First-principles data

aqueous [B(H3SiO4)2(OH)], trigonal planar, singlet, ligand bound by 2 O, protonated at O ×6; ligand, in any protonation state: silicate by B3LYP-D4/C-PCM with 12 explicit outer waters -> mean length of the bonds between B and ligand O 1.370 Å, mean B–OH bond distance 1.365 Å, number of hydrogen bonds accepted from the solute by outer-shell water molecules 6, count of accepted hydrogen bonds from outer-sphere water 5